optB88-vdW//rev-vdW-DF2 gives the reaction Al(CH3CH(CH2)CH3)(Me-amd)* → Al(Me-amd)* + CH3CH(CH2)CH3* on Al-terminated RuAl(100) (Me-amd: N,N'-dimethylacetamidinate) (remark: the same calculation in rev-vdW-DF2 missed its lab check; the barrier may be far too high, as the path may not begin at the reactant's lowest pose) an activation barrier relative to the adsorbed reactant of 1.34 eV.
BEEF-vdW on rescaled rev-vdW-DF2 geometries predicts that O in place of one Pt atom 1.0 Å below the Si-terminated PtSi(011) surface (axes b < a < c, O relaxes off the site) (remark: the same calculation in rev-vdW-DF2 missed its lab check on pure metals) has a substitution energy of O for Pt (O referenced to gas-phase H2O minus H2, Pt to solid Pt) of 0.44 eV and an energy change on moving the impurity to this site from an equivalent site 4.0 Å below the surface of -0.87 eV.
DFT-r2SCAN predicts that interstitial H near the interface of SiO2 on Si0.75Ge0.25(001) strained to Si (2.0 Å into the amorphous SiO2 from interface 2, bonded to 1 O at charge +1, bonded to 1 H at charge -1, Fermi level at the VBM of Si0.75Ge0.25, against H2 molecules) (remark: one site in one model; not checked against measurements) has a formation energy of the +1 charge state of 1.01 eV.
DFT-r2SCAN gives a Ga atom (bonded to 4 O; 3.94 Å from the defect) at an O vacancy holding one H (charge -1; as H on metal; the missing O was bonded to 1 In and 2 Ga; nearest metals Ga at 1.8 Å, Ga at 2.0 Å, Ga at 2.8 Å, In at 3.0 Å and Zn at 3.3 Å) in a-InGaZnO (In:Ga:Zn = 1:3:2) (remark: such values missed their lab check; a learned potential made the glass; metals trap two of the electrons, and in HSE06 such forms are almost never as stable as charge +1; includes a lasting rearrangement of the glass) a gallium-71 quadrupolar coupling C_Q of 6.6 MHz and an EFG asymmetry parameter η of 0.44.
DFT-HSE06 predicts that aluminum at an interstitial site in α-quartz GeO2 (remark: a lower state may be missing; the host's gap may be too narrow; this method missed its lab check) has an ε(3+/1+) − E_v of 2.89 eV and an E_c − ε(3+/1+) of 2.96 eV.
HSE06 on r2SCAN geometries predicts that an In atom (bonded to 4 O; to 6 O without the defect; 2.73 Å from the defect) at interstitial H (charge +1; as a hydroxyl; nearest metals In at 2.6 Å, In at 2.6 Å, In at 2.7 Å, In at 2.8 Å and In at 2.8 Å) in indium zinc oxide (amorphous, 1 In per 1 Zn) (remark: such values missed their lab check, which had only other elements; a learned potential made the glass; includes a lasting rearrangement of the glass) has a ¹¹⁵In nuclear quadrupole coupling constant (C_Q) of 194 MHz.
r2SCAN ΔSCF predicts that a Ga atom (with a share of the trapped electrons; neighbours O at 1.86, 1.94, 1.94 and 2.12 Å; nearest metal Ga at 2.54 Å; 1.7 Å from the defect) at an O vacancy (charge 0; the missing O was bonded to 3 Ga; nearest metals Ga at 1.5 Å, Ga at 1.7 Å, Ga at 2.0 Å, Ga at 2.8 Å and Ga at 3.1 Å) in amorphous Ga2O3 (remark: not checked against measurements; a learned potential made the glass) has a Ga 2p XPS binding energy shift vs. the mean over Ga atoms in the defect-free film of -0.13 eV.
r2SCAN+rVV10 gives the band of the O-H stretch of OH bonded to three Al (7 modes per cell) on hydroxylated alpha-Al2O3 (0001) carrying 5.1 × 10¹⁴ terminal and 5.1 × 10¹⁴ bridging OH per cm² (1.4 nm² cell) a d_avg of the bonds involved in the stretching mode of 0.973 Å and a Cartesian force constant of the bonded pair projected onto the bond axis of 44.4 eV/Å².
LAK on r2SCAN geometries gives an In atom (bonded to 5 O; 3.04 Å from the defect) at interstitial H (charge -1; as a hydroxyl; nearest metals Ga at 2.3 Å, Zn at 2.4 Å, In at 2.6 Å, Zn at 2.9 Å and In at 3.0 Å) in low-density amorphous InGaZnO4 (4.75 g/cm³) (remark: such values missed their lab check, which had only other elements; a learned potential made the glass; metals trap two of the electrons, and in HSE06 such forms are almost never as stable as charge +1) a ¹¹⁵In nuclear quadrupole coupling constant (C_Q) of -142 MHz.
DFT-HSE06 predicts that a manganese substitutional on hafnium in monoclinic HfO2 (charge +2, spin 5/2, about C1 symmetry, nucleus: O with 3 Hf at 2.05 to 2.12 Å, 5.23 Å from the atom with the most spin) has a net p-electron spin within the atom's projector augmented-wave sphere of 0.079 electrons.
rev-vdW-DF2//r2SCAN+rVV10 gives bis(ethylcyclopentadienyl)ruthenium adsorbed on a full inhibitor layer of ethanol (bound by EtOH + OH* → C2H5O* + H2O; 4.5 per nm²) on hydroxylated m-ZrO2(-111) with 4.5 bridging OH/nm² (1.33 nm² cell) (remark: not checked against measurements) an adsorption energy of the intact molecule, negative when bound of -0.60 eV.
r2SCAN+rVV10 predicts that the band of the bend of CH bonded to two C (mixed with the C-C stretch of CH bonded to two C; the 2nd highest in wavenumber of 6 such; one mode per cell) at the reacting site after the step O-H* + SiPh(OMe)3 → O-SiPh(OMe)2* + MeOH on a-SiO2 (4.1 OH/nm²) (1.5 nm² cell) (remark: one small patch, and a learned potential made the glass; the product may have lower forms) has a proportion of the band due to the named motion of 54 %.
r2SCAN-D4//PBE0-D3(BJ) gives the gas-phase reaction Sb(SiMe3)3 + HF → Sb(SiMe3)2F + SiHMe3 (remark: not checked against measurements) a ΔH_rxn at 298 K of 16.6 kJ mol⁻¹.
HSE06 on r2SCAN geometries predicts that an In atom (with a share of the trapped electrons; neighbours O at 2.08, 2.16 and 2.18 Å; nearest metal Ga at 2.69 Å; 3.93 Å from the defect) at interstitial H (charge -1; as a hydroxyl; nearest metals In at 2.4 Å, In at 2.5 Å, In at 2.9 Å, Ga at 2.9 Å and Ga at 3.3 Å) in a-InGaZnO (In:Ga:Zn = 3:1:1) (remark: such values missed their lab check, which had only other elements; a learned potential made the glass; metals trap two of the electrons, and in HSE06 such forms are almost never as stable as charge +1) has a ¹¹⁵In nuclear quadrupole coupling constant (C_Q) of -304 MHz and an EFG asymmetry parameter η of 0.73.
LAK on r2SCAN geometries gives a Zn atom (neighbours O at 2.06, 2.07, 2.10 and 2.22 Å; H at 1.72 Å; nearest metal Zn at 3.02 Å; 1.72 Å from the defect) at interstitial H (charge -1; as H on metal; nearest metals Zn at 1.7 Å, In at 2.0 Å, In at 3.0 Å, Zn at 3.1 Å and In at 3.5 Å) in a-InGaZnO (In:Ga:Zn = 5:1:3) (remark: such values missed their lab check; a learned potential made the glass; usually not the lowest form at this charge; the sign means little, as η is near 1) a ⁶⁷Zn C_Q of 16.0 MHz and an EFG asymmetry parameter η of 0.98.
B2GP-PLYP-D3(BJ)//ωB97X-D3(BJ) gives the gas-phase dissociative ionization e⁻ + SiH3(CH2SiMe3) → SiH3⁺ + CH2SiMe3 + 2 e⁻ (remark: not checked against measurements) a 0 K thermochemical threshold energy of 11.72 eV.
rev-vdW-DF2//r2SCAN+rVV10 predicts that the reaction [C4H7O]* + Mo(cht)(CO)3 → [C4H7O]Mo(cht)(CO)2* + CO (Mo(cht)(CO)3 = tricarbonyl(cycloheptatriene)molybdenum) at a full inhibitor layer of butanal (bound by butanal → C4H7O* + ½ H2; 5.9 per nm²), less one molecule per cell, on bare (110) face of molybdenum (1.54 nm² cell) (remark: not checked against measurements; a spectator ligand has slipped on or left its metal) has an energy of the adsorbed products relative to the separated reactants of 1.15 eV and a ΔE_r for non-interacting reactants going to non-interacting products of 1.31 eV.
RPBE gives B at the Σ5 (310)[001] symmetric tilt grain boundary of Rh (fcc) (1.09 solute atoms per nm²) (remark: the same calculation in r2SCAN missed its lab check) a segregation energy at the most stable site, relative to the most stable site in bulk Rh (negative = bound) of -0.92 eV.
DFT-r2SCAN predicts that an ordered alloy formed by replacing 1 out of every 8 Al atoms with In in AlN [P6_3mc] (wurtzite structure, neutral Al7InN8 cell of symmetry P3m1, in shear on (10-10) along [-12-10], other stresses relaxed) has a true (Cauchy) shear stress when sheared by 21% of 17.8 GPa, a true (Cauchy) shear stress when sheared by 22.3% of 17.9 GPa, a true (Cauchy) shear stress when sheared by 24.5% of 17.6 GPa and a true (Cauchy) shear stress when sheared by 28% of 14.6 GPa.
rev-vdW-DF2//r2SCAN+rVV10 predicts that the reaction Ru(PhEt)(Et-chd) → Ru(PhEt)* + Et-chd* (Ru(PhEt)(Et-chd) = (1-ethyl-1,4-cyclohexadiene)(ethylbenzene)ruthenium) at a full inhibitor layer of acetylacetone (enol) (bound by Hacac → C5H7O2* + ½ H2; 2.5 per nm²), less one molecule per cell, on bare Ru(0001) (1.57 nm² cell) (remark: not checked against measurements; from a constrained structure, not a true saddle; the inhibitors move aside, over an unknown barrier) has an E_TS relative to the separated reactants of 1.73 eV, a transition-state energy relative to the adsorbed state of 2.75 eV and an inhibitor-induced shift in transition-state energy (inhibited minus uninhibited surface, each at its best site) of 3.39 eV.
optB88-vdW//rev-vdW-DF2 gives *CH3NC(CH3)NCH2 → *CH3NC(CH3)NCH + *H on the Al/Co-terminated CoAl(110) facet (remark: not checked against measurements) a ΔE_rxn (species adsorbed separately) of -0.35 eV.
r2SCAN+rVV10 predicts that a surface O atom (bonded to 2 H and Zn; donating 2 H bonds to O; level with the surface's top heavy atom; one of 4 alike) of hydroxylated wurtzite ZnO(10-10), with 3.0 terminal OH, 3.0 bridging OH and 3.0 H2O per nm² has a d_O-H of 1.00 Å, a d_O-Zn of 2.02 Å and a minimum hydrogen–acceptor distance in hydrogen bonds donated to oxygen of 1.68 Å.
DFT-HSE06 gives an O vacancy near the interface of amorphous Al2O3 on the (001) surface of bixbyite In2O3 (1.9 Å into the amorphous Al2O3 from interface 1, total charge +1, reaction: H in the O vacancy → the vacancy + H on a nearby anion) (remark: one path at one site in one model; not checked against measurements) an E_a (forward) of 2.20 eV, a reverse activation energy of 0.32 eV and a ΔE = E_final − E_initial of 1.88 eV.
DFT-PBEsol predicts that the close-packed B-type step (triangular microfacet) on the (111) surface of NiSi2 (fluorite structure, unreconstructed, terrace ending in a whole Si-Ni-Si layer, one layer high, from the vicinal (331) surface with terraces 7.7 Å wide, third lowest-energy edge termination in PBEsol at midway chemical potentials, whose least coordinated atom is Si with 4 neighbours, with 1 more Si atom per period than the crystal and its terraces would have, mean over the Si atoms with 7 neighbours within 2.80 Å) has an outward relaxation perpendicular to the vicinal surface relative to the bulk-terminated position of 0.02 Å and an average bond length change relative to bulk of -0.4 %.
CCSD(T)//ωB97X-D3(BJ) predicts that the gas-phase dissociative ionization e⁻ + SnF2(NH2)2 → SnF2(NH2)⁺ + NH2 + 2 e⁻ (remark: not checked against measurements; a structure keeps a stray imaginary mode) has a 0 K thermochemical threshold energy of 11.94 eV.
DFT-r2SCAN predicts that an isolated 1.75 nm thick (11-20) slab of WC [P-6m2] (12 atomic layers) (remark: magnetic here, unlike the bulk, perhaps spuriously; functionals differ widely on its moments) has a N(E_F) of 0.194 states/(eV atom).
RPBE//r2SCAN+rVV10 gives the reaction O-H* + InMe3 → O-InMe2* + CH4 (first ligand exchange) on OH- and H-passivated Si(100)-2×1 with one of each per dimer, lined up on opposite sides of the dimer row (1.18 nm² cell) (remark: r2SCAN+rVV10 missed its lab check on barriers) a barrier height ΔE‡ referenced to the adsorbed reactant state of 0.39 eV, a TS energy relative to isolated reactants of 0.58 eV, an E_a,rev (from adsorbed products) of 1.69 eV and an effective activation barrier E_eff (maximum height of any state above any preceding state, desorption included) of 0.58 eV.
r2SCAN-D4/SMD//B3LYP-D4 predicts that Ge-Si bond breaking by H2O, with assistance from NH3, in the water-solvated GeH2(SiH3)-SiH3 cluster model of SiGe (3 further explicit waters, etchant at 1 mol/L, direct path with no adduct) (remark: this method missed its lab check; the change with temperature is unreliable; ωB97M-V's barriers for Ge and SiGe are far above those from measured etch rates) has a log10(k_Eyring/s⁻¹) per bond at 80 °C with 1 mol/L etchant of -11.4.
HSE06 ΔSCF on r2SCAN geometries predicts that Rh on Hf's site in HfZrO4 [Pc] (polar orthorhombic phase, Hf and Zr in alternate (001) planes, charge -3, atom: O with 1 Rh at 2.07 Å, 1 Hf at 2.08 Å and 2 Zr at 2.10 to 2.26 Å, 2.1 Å from the defect) (remark: such values missed their lab check) has an O 1s BE shift referenced to the same crystallographic site in the pristine host of -0.58 eV and an O 1s binding energy minus its site-averaged value in the defect-free lattice of -0.34 eV.
PBEsol + Landauer transport predicts that the fcc Cu(111) / 4 atomic planes of bcc Ta(110) / hcp Ru(0001) junction (listed from the bottom up, matched at 25:18:22 surface cells, strained by up to 1.4%, each crystal's close-packed rows turned from the last one's by 10° then 5°) (remark: the same calculation in r2SCAN missed its lab check on sharp joins of pure metals; an idealized interface) has a RA product of 1.72 fΩ m², a mean probability of electron backscattering into the lower Cu for incidence from that side of 63.6 %, a ⟨R⟩ for electrons impinging from the top Ru lead of 76.0 % and an areal Landauer conductance of 0.4050 ×10¹⁵ S/m².
CCSD(T)//ωB97X-D3(BJ) predicts that the gas-phase dissociative electron attachment e⁻ + Co(MeCp) → Co + MeCp⁻ (remark: not checked against measurements) has a 0 K thermochemical threshold energy of 1.67 eV.
DFT-r2SCAN predicts that TaN [P-6m2] (WC-type structure, in hydrostatic tension) (remark: not checked against measurements; in r2SCAN an instability sets in before the peak) has an ideal hydrostatic tensile strength (first maximum of the true stress) of 59.8 GPa, a mean linear strain ε_eng at σ_peak of 16 % and an ideal strength normalized by the triaxial modulus 3B of 0.055.